{"formula": "Mg4CdS3Se2", "sg": "R3m", "xc": "HSE06", "calculated minimum vertical band gap [eV]": 2.914}
{"formula": "TiMoAlC", "sg": "P-3m1", "xc": "PET-OMat-S (machine-learned potential)", "formation energy from the elements [eV/atom]": -0.5}
{"formula": "Ca₃SbBrCl₂", "sg": "P4/mmm", "xc": "BEEF-vdW", "average electron effective mass [mₑ]": 0.46}
{"formula": "Au₂CuSb", "sg": "P4/mmm", "xc": "r2SCAN", "near-Fermi-level density of states (DOS, window half-width ≈ 0.2 eV) [states/eV per atom]": 0.284, "Fermi-surface average of v_F [10⁵ m/s]": 8.553}
{"formula": "Mg₂Sc₆O", "sg": "Fm-3m", "xc": "MACE-MPA-0 (machine-learned potential)", "bulk modulus [GPa]": 71}
{"formula": "BaBiF6", "sg": "R-3m", "case": "at 8 GPa", "xc": "r2SCAN", "ΔV/V [%]": -10.11}
{"formula": "Rb₂SnPo₂", "sg": "Ibam", "xc": "r2SCAN", "mean atomic volume [A^3/atom]": 49}
{"formula": "HBr₃", "sg": "P2₁/m", "xc": "r2SCAN+D3(BJ)", "median optical transition energy [eV]": 7.516}
{"formula": "Zr₄PtCu", "sg": "I422", "case": "biaxially strained by +2% in the (100) plane", "xc": "PBEsol", "mean atomic volume [A^3/atom]": 19}
{"formula": "Au₅Mn₂Sb", "sg": "I4/mmm", "xc": "SevenNet-0 (machine-learned potential)", "lowest optical-branch frequency at the BZ center (negative for an imaginary mode) [cm⁻¹]": -42.05}
{"formula": "Sr₄MgZnSb₄", "sg": "Cm", "xc": "GLLB-SC", "calculated minimum vertical band gap [eV]": 1.421}
{"formula": "Mn₃AgAl₄", "sg": "Pmmm", "xc": "PET-OMat-S (machine-learned potential)", "remark": "without LO-TO splitting", "highest phonon wavenumber at q = 0 (without LO–TO splitting) [cm⁻¹]": 340}
{"formula": "CsLi₃Ta₄S₁₂", "sg": "Im-3", "xc": "r2SCAN", "mass density [g cm⁻³]": 5.256, "mean nearest-neighbor separation [angstrom]": 2.500, "lattice constant a [angstrom]": 9.274, "average of the 3 shortest interatomic distances from the S site [angstrom]": 2.464}
{"formula": "Pb4SSe2Te", "sg": "R3m", "xc": "PBE0", "mean atomic volume [A^3/atom]": 30}
{"formula": "Ti₂ZrS₂Se₄", "sg": "P3m1", "xc": "HSE06+D3(BJ)", "calculated minimum vertical band gap [eV]": 1.292}
{"formula": "Pd₂CuSn", "sg": "P4/mmm", "case": "P = 2 GPa", "xc": "HSE06", "calculated bandgap [eV]": 0.0}